Crystal & System & Method & Near-Fermi-level density of states (DOS, window half-width ≈ 0.2 eV) [states/eV per atom] \\
\hline
anti-rutile dititanium nitride & +1.5% uniaxial strain parallel to [110] & BLYP & 0.508 \\